Q: What does ωB97X-D3(BJ) give for gaseous TeCl(SH)⁺ (doublet, cation of: chloro(sulfanyl)tellurium)?
A: The Te–Cl interatomic distance is 2.244 Å, the Te–S interatomic distance is 2.306 Å and the Cl–Te–S angle is 96 degrees.